Computed values

[HSE06] near-interface V_Al in a pseudomorphic Al0.5Ga0.5N/GaN(0001) heterostructure, GaN (000-1) N-face against Al0.5Ga0.5N, interface 2, 3.5 Å into Al0.5Ga0.5N, site bonded to 4 N (remark: one site in one model; the defect moves or rebonds away from this site; this method missed its lab check): isotropic part of the 14N hyperfine tensor at the atom with the largest spin, charge state +2 = 53.7 MHz
[HSE06] a Ga dangling bond (backed by three N) with added H near the interface of Si3N4 on GaN(1-100), 0.6 Å into the GaN from interface 1 (remark: one site in one model; this method missed its lab check): isotropic part of the 14N hyperfine tensor at the atom with the largest spin, charge state +1 = 22.3 MHz
[HSE06] C on Ga's site with added H near the interface of Al2O3 on GaN(0001), 3.3 Å into the GaN from its (0001) gallium-face interface with Al2O3 (interface 1) (remark: one site in one model; the passivant doesn't stay bonded at the defect; this method missed its lab check): isotropic part of the 14N hyperfine tensor at the atom with the largest spin, charge state +5 = 36.0 MHz
[HSE06] N replacing O near the interface between an Al2O3 overlayer and Al0.25Ga0.75N(0001), 4.5 Å into amorphous Al2O3 from interface 2 (N face, (000-1), of Al0.25Ga0.75N), site bonded to 3 Al (remark: one site in one model; this method missed its lab check): isotropic part of the 14N hyperfine tensor at the atom with the largest spin, charge state +1 = 20.7 MHz